First-principles data

crystal & symmetry & case & theory & remark & result \\
\hline
MgO & Fm-3m & Re on Mg's site, charge +2, 3 unpaired electrons & r²SCAN + T-matrix & not checked against measurements; the defect's scattering is probably a little low; a charged defect's resonance can depend on the cell's size; leaves out scattering by the defect's spin or reorientation & lowest resonance frequency in phonon scattering from the phase shifts, including broad resonances 4.4 THz \\
a Ge dangling bond (backed by two Si and one Ge) with added OH near the interface of SiO2 on relaxed Si0.75Ge0.25(001) & - & 0.9 Å into the Si0.75Ge0.25 from interface 1 & r2SCAN meta-GGA & one site in one model; the site was built around H, so may be tight; a lower structure may be missing; not checked against measurements & passivation reaction energy (negative = exothermic) with O$_2$ and H$_2$ molecules as reservoirs, E$_F$ at mid-gap of Si$_{0.75}$Ge$_{0.25}$ -3.46 eV; H$_2$O-based passivation reaction energy with 1/2 H$_2$ by-product (negative if exothermic), Fermi energy at mid-gap of Si$_{0.75}$Ge$_{0.25}$ -0.98 eV \\
ordered Hf$_{0.5}$Zr$_{0.5}$O$_2$ & Pc & lanthanum–vacancy complex (LaHf–VO), polar orthorhombic phase, Hf and Zr in alternate (001) planes, charge 0, spin 1/2, on the O site with 2 Hf and 1 Zr at a mean 2.11 Å, about C1 symmetry, nucleus: O with 2 Hf at 2.08 to 2.33 Å and 2 Zr at 2.17 to 2.23 Å, 2.23 Å from the atom with the most spin & HSE06 hybrid DFT & - & ¹⁷O A-tensor eigenvalue of smallest magnitude -9.23 MHz; intermediate-magnitude principal value of the ¹⁷O hyperfine tensor -9.44 MHz; ¹⁷O A-tensor eigenvalue of largest magnitude -23.9 MHz; core contribution to the ¹⁷O Fermi contact term 3.09 MHz \\
diffusion of the pair of substitutional S and a vacancy on Si sites along the coincidence interface of Si-terminated NiSi2(111) with O-terminated α-quartz SiO2(0001) & - & surface cell ratio 7:4, misorientation 19.1°, ε1 = 2.4% and ε2 = 2.4% in SiO$_2$ & RPBE & the same calculation in r2SCAN missed its lab check; an idealized interface; metastable, as the host can rebuild around the defect; a lower path may exist & activation energy for migration along [$\bar{1}$01] 2.63 eV; activation energy for migration along [1$\bar{2}$1] 2.63 eV; migration barrier along the easiest direction, referenced to bulk 1.26 eV; migration barrier in the easiest direction minus the bulk's, plus the segregation energy 0.00 eV \\